Simulation summary

Q: What does r²SCAN+rVV10 give for K₃AuI in P2₁/m?
A: The absorptive part of the interband relative permittivity at 3 eV is 2.8 and the absorptive part of the interband relative permittivity at 5 eV is 1.8.

Task: estimate the DFT-r2SCAN result for Li₄Ca₃Ge₂N₆ in C2/m.
Answer: formation energy per atom -0.80 eV/atom

Q: What does DFT-r2SCAN give for MnPtAl in P6₃/mmc?
A: The density of states at the Fermi energy is 0.31 per eV per atom.

Q: What does DFT-r2SCAN give for YAl3Ge3 in R-3?
A: The Vzz at the Y nucleus is 0.52 ×10²¹ V/m², the EFG asymmetry parameter η at the Y site is 0.00, the Vzz at the Al nucleus is -0.38 ×10²¹ V/m², the EFG asymmetry parameter η at the Al site is 0.86, the Al NQCC (absolute value) is 1.36 MHz and the highest Al NQR frequency is 0.367 MHz.

Task: estimate the DFT-r2SCAN result for HfAg2 in I4/mmm.
Answer: real part of the dielectric function at 633 nm 3.5 and absorptive part ε2 of the complex permittivity for 633 nm light 23

Task: estimate the r²SCAN+U result for Ba2YPuO6 in I4/m.
Answer: avg. Bader vol. (Ba) 23.8 Å³, avg. Bader vol. (Y) 12.1 Å³, avg. Bader vol. (Pu) 14.3 Å³ and avg. Bader vol. (O) 14.8 Å³

Task: estimate the DFT-r2SCAN result for Ca₃MgGa in Cmcm.
Answer: bandwidth of hyperbolic dispersion 0.00 eV and mean imaginary dielectric constant ε₂ due to interband transitions at wavelengths of 800 to 2500 nm 37

Task: estimate the DFT-r2SCAN result for Eu₃Pd₄As₄ in Pmmm.
Answer: elastic stiffness C11 119 GPa, elastic stiffness C12 51.3 GPa, elastic stiffness C13 53.2 GPa, elastic stiffness C22 160 GPa, elastic stiffness C23 86.3 GPa and elastic stiffness C33 173 GPa

Q: What does DFT-r2SCAN give for Sc₈Co₂Ru in C2/m?
A: The formation energy per atom is -0.13 eV/atom.

Q: What does DFT-r2SCAN give for Ca3Pt7Zn2 in R-3m?
A: The real part of the dielectric function at 633 nm is -5.8 and the absorptive part ε2 of the complex permittivity for 633 nm light is 22.

Q: What does DFT-HSE06 give for RbPdI₂Br₆ in P1?
A: The calculated minimum vertical gap between the valence and conduction bands is 1.27 eV.

Task: estimate the DFT-r2SCAN result for ThScZn2Ga2 in P-3m1.
Answer: Th 6d partial density of states at the Fermi level per eV per Th atom 0.87, Th 5f partial density of states at the Fermi level per eV per Th atom 0.24, Sc 3d partial density of states at the Fermi level per eV per Sc atom 0.92, Zn 3d partial density of states at the Fermi level per eV per Zn atom 0.015, Ga 4s partial density of states at the Fermi level per eV per Ga atom 0.006 and Ga 4p partial density of states at the Fermi level per eV per Ga atom 0.19

Q: What does DFT-r2SCAN give for BiGa₂IrO₈ in Cmmm?
A: The mean atomic spin moment of iridium including its induced spin density is 1.89 μ_B.

Task: estimate the r²SCAN+rVV10 result for YBi3 in Pmm2.
Answer: DOS(EF) (with SOC) 0.14 per eV per atom

Task: estimate the DFT-r2SCAN result for TaPdGe in Pnma.
Answer: formation energy per atom -0.40 eV/atom

Q: What does r²SCAN+rVV10 give for UHI2 in R3m?
A: The average electron effective mass is 1.20 m0.